At the rev-vdW-DF2 level, the band of the bend of OH bonded to Si (mixed with the Si-O stretch of OH bonded to Si; motion of the slab's own bonds; the 3rd highest in wavenumber of 3 such; one mode per cell) at the reacting site after the step Ta-O-H* + HfCl4 → Ta-O-HfCl3* + HCl (earlier: TaCl5 binds at O-H and loses Cl as HCl, then H2O replaces the grafted group's Cl with OH, releasing HCl (four times)) on OH-terminated α-cristobalite SiO2(101) with 4.9 single Si-OH groups per nm² (1.6 nm² cell) (remark: not checked against measurements; the product may have lower forms) shows an infrared intensity per cell for polarization perpendicular to the surface of 34 km/mol.
At the HSE06 level, an indium-for-tin substitution next to a nitrogen-for-oxygen substitution in rutile tin(IV) oxide (P42/mnm, #136) (in its lowest form at each charge) (remark: the supercell may bias an open shell's anisotropy; not checked against measurements) shows a minimum principal component of the elastic dipole tensor, charge state +3, Fermi level at the valence band maximum (positive for expansion) of 4.6 eV, an intermediate principal component of the defect elastic dipole in charge state +3, Fermi energy at the valence-band maximum, positive for a defect that expands the host of 18.6 eV and a highest principal component of the elastic dipole tensor, P_max (charge state +3, Fermi level at the valence band maximum, positive for expansion of the host) of 22.6 eV.
At the PBEsol on r²SCAN geometries level, an extra Co atom in amorphous SrTiO3 (mean over cells' lowest sites) (remark: not checked against measurements; a learned potential made the glass) shows an ε(2+/3+) − Ev of 0.93 eV, an ε(1+/2+) − Ev of 1.88 eV and an ε(0/1+) − Ev of 2.39 eV.
At the r2SCAN level, bcc W Σ5 (210)[001] symmetrical tilt grain boundary with Cl impurity (one solute atom per 0.90 nm²) (remark: only its sign was checked against measurements; the fracture surfaces are metastable) shows a change in Griffith work of interfacial separation per solute atom (Rice-Wang, negative if embrittling), solute at the energetically preferred site on either fracture surface of -4.69 eV and a ΔW_sep (solute at its lowest-energy fracture-surface site) of -0.84 J m⁻².
At the HSE06 (relaxed in HSE06) level, interstitial fluorine in amorphous indium zinc oxide (In:Zn = 1:2) (mean over sites) (remark: a learned potential made the glass; not checked against measurements; a lower hop is often missed; one hop doesn't show how mobile it is) shows a smallest single-hop migration energy barrier for F at charge -1 of 0.97 eV.
At the PBEsol ΔSCF on r²SCAN+rVV10 geometries level, a surface Al atom (bonded to 2 F and O, and to Cl of the adsorbate; 0.2 Å above the adsorbate-free surface's top heavy atom) beside reacted SiHCl3 (split into Cl2HSi (on O) and Cl (on Al)) on amorphous Al2O3 with 7.2 F per nm² (coverage 0.90 per nm²) (remark: its lab check passed, but had no case like this; one small patch, and a learned potential made the glass; the surface is metastable, as it has a lower form; its calibration, in a metal, may not carry over; other products may be lower) shows an Al 2p3/2 BE (vs. E_vac of the adsorbate-free surface, one-point calibration to experiment) of 80.60 eV.
At the HSE06 level, a gold-for-silicon substitution in 3C-carborundum (F-43m, #216) (3C polytype, charge -1, spin 1, about C3v symmetry, nucleus: Si with 4 C at 1.85 to 1.90 Å, 3.09 Å from the atom with the most spin, mean of 6 alike) (remark: the ground state is unsure) shows a Voronoi atomic spin population ρ of 0.019 electrons, a s-orbital spin population in the atom's PAW sphere of -0.001 electrons, a PAW-sphere p spin population of the atom of -0.004 electrons and an atomic d spin population ρd (PAW sphere) of 0.010 electrons.
At the LDA on PBEsol geometries level, amorphous Ru50W50 (melt-quenched) (remark: a learned potential made the glass) shows a g(EF) of 0.84 states/(eV atom).
According to ωB97M-V/SMD//B3LYP-D4 with no outer waters, the aqueous equilibrium [Ba(H2O)9]²⁺ + C2H4O7P2⁴⁻ ⇌ [Ba(C2H4O7P2)(H2O)4]²⁻ + 5 H2O (ligand, in any protonation state: 1-hydroxyethane-1,1-diphosphonate) (remark: this method missed its lab check; the method's mean absolute error on like measurements is 9.3 log units) has a base-10 logarithm of the binding constant K at 25 °C of 17.7 and a standard-state reaction Gibbs free energy (25 °C) of -100.8 kJ/mol.
At the r2SCAN level, a nitrogen dangling bond with three Ga neighbours plus an added H atom, near the interface of Si3N4 grown on the polar faces of GaN (1.0 Å into the GaN from interface 2, the N face, (000-1), of GaN against Si3N4) (remark: one site in one model; this method missed its lab check) shows a N-H bond length, charge state 0 of 1.024 Å, a nitrogen–hydrogen harmonic stretching wavenumber, charge state 0 of 3379 cm-1, an anharmonic N-H stretch LVM frequency, charge state 0 of 3218 cm-1, a harmonic N-D stretch wavenumber at charge state 0 of 2469 cm-1 and an anharmonic N-D stretch wavenumber at charge state 0 of 2383 cm-1.
According to harmonic transition-state theory on r²SCAN+rVV10//rev-vdW-DF2, the elementary step Ir(CH2CH)* + * → Ir* + CH2CH* on Ir(100) (remark: the same calculation in rev-vdW-DF2 missed its lab check on barriers) has a log₁₀ of the forward rate constant kf (s⁻¹) at 200 °C of 8.7, a log₁₀ of the forward rate constant kf (s⁻¹) at 300 °C of 9.4, a log₁₀ of the forward rate constant kf (s⁻¹) at 400 °C of 9.9 and a log10 kb (s⁻¹ per site, unit coverages) at 300 °C of 6.7.
At the PBEsol level, the band of the umbrella of CH3 bonded to Si (3 modes per cell) at the reacting site after the step Ge-H* + SiMe3(NMe2) → Ge-SiMe3* + HNMe2 on Ge(111) with each topmost Ge atom capped by a single H (1.2 nm² cell) (remark: not checked against measurements; the product may have lower forms) shows an infrared intensity per cell for polarization perpendicular to the surface of 2.0 km/mol.